Computed values

- Pd$_5$Y$_2$Si$_2$ (space group P4/mmm, tetragonal), zinc at the silicon position, 1 in 8: PBEsol density of states N(E) averaged over approximately E$_F$ ± 0.4 eV 0.377 states/eV per atom
- Y$_8$As$_3$PS$_4$ (space group R$\bar{3}$m, rhombohedral), neutral vacant sulfur site (site 2 of 2), 32-atom cell, from the pure elements: HSE06 (remark: doubtful: it includes the strain energy of another functional's geometry) formation energy 4.6 eV
- CuSiO$_3$ (space group Pmma, orthorhombic): mBEEF (remark: not the ground state) largest local magnetic moment (spin contribution) 0.715 Bohr magnetons
- Au, (10$\bar{1}$1) slab, 12.1 Å film: EAM (force field) surface energy per unit area 0.8 J m⁻²; vs experimental value: Au (Fm-3m): mean surface energy 1.41 J/m² (at melting point, in vacuum, zero creep)
- BiMgO$_3$ (space group R$\bar{3}$, rhombohedral), (11$\bar{2}$0) slab, 11.1 Å film: r²SCAN+D3(BJ)-ATM surface energy per unit area 1.0 J m⁻²
- L10 FeNi: PBEsol unit-cell parameter a 2.474 Å, unit-cell edge length c 3.524 Å; vs experimental value: a = 2.533, c = 3.582 Å (tetrataenite, X-ray diffraction)
- Hf3Si3N8 (space group C2), neutral N vacancy (site 3 of 4), 28-atom cell, from the pure elements: r²SCAN (remark: doubtful) formation energy 3.7 eV
- YBiSb4O8BrCl (space group I4mm): SevenNet-0 (machine-learned potential) polycrystalline shear modulus in the Voigt-Reuss-Hill approximation 24.73 GPa, Young's modulus (Voigt–Reuss–Hill average) 65.19 GPa, highest phonon frequency at q = 0 for the cell used in the calculation 546.5 cm⁻¹, enthalpy of mixing ΔH$_{mix}$ from the I4/mmm end members Bi$_2$Sb$_4$O$_8$BrCl and Y$_2$Sb$_4$O$_8$BrCl 2.228 meV/atom, ν (Hill average) 0.318, polycrystalline longitudinal elastic wave velocity v$_l$ 3.816 km s⁻¹
- Rb₂KAt₃ (space group P-3m1, trigonal), (11-20) surface plane, 10.4 Å thick film: r²SCAN electron affinity χ 1.9 eV
- ordered inverse spinel TiZn$_2$O$_4$, silicon at the zinc position (6-fold site), 1 in 8: vdW-DF2 (remark: doubtful: it includes the strain energy of another functional's geometry) energy of substitution 0.2 eV
- Ti4MoCo3 (space group P4/mmm), (110) surface, 6.4 Å film: PBEsol density of states N(E) averaged over approximately E$_F$ ± 0.2 eV 1.007 states/eV per atom
- ScInTe3 (space group Cmc21), sheet, 2 layers: r²SCAN reciprocal of the direction-averaged inverse hole effective mass 0.241 m_e